First-principles data

monoclinic HfO2 (space group P21/c), Ba on Hf's site next to Ti on Hf's site, charge -1, spin 1/2, about C1 symmetry, nucleus: Hf with 7 O at 2.01 to 2.32 Å, 2.11 Å from the atom with the most spin by DD-PBE0 on HSE06 geometries (remark: this charge is never the stable one; the isotropic part lacks core polarization) -> ¹⁷⁷Hf Fermi contact hyperfine interaction -13.6 MHz, dipolar ¹⁷⁷Hf hyperfine coupling constant T (A∥ = a_iso + 2T) -0.49 MHz